At the r2SCAN+rVV10 level, C18H10F6 (P-1) shows a nearest neighbours (C–H) of 1.08 Å, a nearest neighbours (C–F) of 1.34 Å and a nearest neighbours (C–C) of 1.36 Å.
At the r2SCAN+rVV10 level, CsC₆HO₄Cl₂·2H₂O (P2₁/c) shows a formation energy of -0.8 eV/atom.
At the r2SCAN level, CuGaSeS (I2₁2₁2₁) shows a bulk over shear modulus of 2.18, a longitudinal sound speed of 4.97 km/s, a transverse sound speed of 2.65 km/s, a mean sound speed of 2.96 km/s, a Debye temperature of 324 K and a minimum lattice thermal conductivity of 0.77 W/(m K).
According to r2SCAN+U, Ba₄SrU₃O₁₂ (C2) has a volume of 17 Å³/atom.